r2SCAN+rVV10 predicts that HF-exposed β-Si₃N₄(0001) with 6.0 OH/nm² and 6.0 NH/nm², after 5.3 HF/nm² had adsorbed (cell area 1.50 nm²) (remark: a rebuilt layer, which a real surface needn't reach; from a provisional projection; the starting surface has a lower form) has a mean ICOHP per H-N bond, added H with 1 N neighbors of -8.99 eV and a ⟨ICOBI⟩(H–N), added H, CN_N = 1 of 0.85.